DFT results

With r2SCAN ΔSCF on r2SCAN+rVV10 geometries, we obtain for a surface Ru atom (bonded to 6 Al and 4 Ru, and to 2 C and Co of the adsorbate; 0.2 Å above the adsorbate-free surface's top heavy atom) beside intact adsorbed dicobalt hexacarbonyl tert-butylacetylene on RuAl(110) (clean surface) (coverage 1.00 per nm²) (remark: its lab check passed, but had no case like this; at best metastable, as a reacted form is lower) a ΔBE(Ru 3d5/2) vs. the substrate peak of 0.66 eV, an initial-state Ru 3d5/2 chemical shift referenced to the substrate signal of 0.58 eV and a final-state (screening) contribution to the Ru 3d5/2 binding energy shift from the substrate line of 0.08 eV.